Simulation summary

Pb2SnTiO6 in P4mm was studied in DFT (PBE), where its CBM effective mass equals 0.53 m0. K4PbTe3 in I4/mcm (in the Tl4PbTe3 lattice) was studied in r2SCAN meta-GGA, where its computed bandgap equals 1.13 eV.